{"formula": "VN", "sg": "P-6m2, no. 187", "case": "solute Mg atoms, Δμi ≤ 0 and vacancy E_f ≥ 0 as the only bounds on the rich limits, no limits from other compounds", "xc": "PBEsol on r2SCAN geometries", "remark": "the same calculation in r2SCAN missed its lab check; a structure wasn't relaxed in its final electronic state; this route is in doubt", "equilibrium Ea for V-vacancy-assisted diffusion from the ground-state site, V-rich [eV]": 6.90, "equilibrium activation energy Q for diffusion via V vacancies in the N-rich limit, measured from its lowest-energy site [eV]": 4.14}